Computed values

CoMnP2O7 in No. 1 was studied in r2SCAN+U, where its calculated electronic band gap equals 3.24 eV.

intermetallic VAu3 in No. 123 was studied in r2SCAN meta-GGA, where its real part of the relative permittivity at 633 nm equals -4.2 and its imaginary dielectric function ε2(633 nm) equals 25.

Within r2SCAN meta-GGA, ScGe in I41/amd is found to have a minimum Ge–Ge interatomic distance of 2.65 angstrom and a NN Sc–Ge separation of 2.76 angstrom.

intermetallic LaAg2Zn3 in No. 63 was studied in r2SCAN meta-GGA, where its volume-normalised absorption cross-section of a small spherical particle in water over 400–700 nm equals 22 μm²/μm³ and its volume-normalised absorption cross-section of a small spherical particle in water over 700–1350 nm equals 4.9 μm²/μm³.

Within r2SCAN meta-GGA, ordered Mg0.5Zn0.5Al2 in No. 36 is found to have a spectral position of the reflectivity minimum of 720 nm and a reflectance at the dip minimum of 82 %.

Within r2SCAN meta-GGA, Li2TaNbO6 (lithium tantalum niobium oxide) in No. 99 is found to have an ab-plane effective electron mass of 0.36 m0 and a me*[001] of 41 m0.

Within r2SCAN+rVV10, TlRuBrCl6 in P1 is found to have a ΔEf of -0.72 eV per atom.

KLu(SeO4)2 in No. 148 was studied in r2SCAN meta-GGA, where its K-site Vzz equals 1.39 ×10²¹ V/m², its (Vxx − Vyy)/Vzz at the K site equals 0.00, its size of the K NMR quadrupolar coupling CQ equals 2.02 MHz, its highest NQR transition frequency for K equals 1.01 MHz, its Lu-site Vzz equals -4.33 ×10²¹ V/m² and its (Vxx − Vyy)/Vzz at the Lu site equals 0.00.